Computed values

* Mg2Al2O5 (P63/mmc): HSE electron effective mass 0.36 m0
* CuScF4 (P-43m), at 4 GPa: GGA-PBEsol electron effective mass 0.63 m0
* monoclinic C$_{12}$H$_{12}$S$_4$ (P2$_1$/c), external pressure of 3 GPa: HSE06+D3(BJ) electron effective mass 6.62 m0
* tetragonal LiCd$_2$InSe$_4$ (I$\bar{4}$2m), ε$_{biax}$ = +3% in the (001) plane: r²SCAN electron effective mass 0.16 m0
* C4H4O2 (P21): rVV10 electron effective mass 1.85 m0
* wurtzite cadmium selenide, [11$\bar{2}$0]–[0001] shear strain: +2.25%: GGA-PBEsol electron effective mass 0.05 m0 [measured: unstrained CdSe (wurtzite, P63mc): electron mass 0.13 m_e (300 K)]
* orthorhombic C$_2$H$_6$Br$_5$SeTa (Cmc2$_1$): optB88-vdW (remark: doubtful) electron effective mass 3.81 m0
* BaPbZn2O2S2 (P3m1): rev-vdW-DF2 electron effective mass 0.27 m0
* tetragonal barium chromate (BaCrO$_4$) (I4$_1$/a), external pressure of 5 GPa: r²SCAN electron effective mass 3.50 m0
* triclinic Cs$_2$NaLi$_2$Br$_5$ (P1), [100] axis strained uniaxially by +3%: r²SCAN electron effective mass 0.39 m0
* rhombohedral MgGa$_2$GeO$_6$ (R3), at the lattice parameters of MgGa$_2$SnO$_6$: GGA-PBEsol electron effective mass 0.23 m0
* rhombohedral COSe (R3m), (10$\bar{1}$0)-plane biaxial strain: +4.5%, cell clamped out of plane: HSE06+D3 electron effective mass 1.48 m0